First-principles data

formula  space group  system  functional  work function [eV]  experiment
nickel palladium germanide (NiPdGe₂)  Pmn2₁  (100) face, thickness t = 7.0 Å  r²SCAN  4.6  -
Fe₂O₃ (iron sesquioxide)  R3̄c  (0001) face, thickness t = 6.6 Å  GGA-PBEsol  4.1  Fe2O3 (α, R-3c): work function 5.4 eV (single crystal, (0001) face, polished and annealed)
BaSi₂ (barium silicide)  P6/mmm  (112̄0) face, thickness t = 12.3 Å  GGA-PBEsol  3.1  -
MgNSe3  R-3  sheet, 2 layers  LDA  5.6  -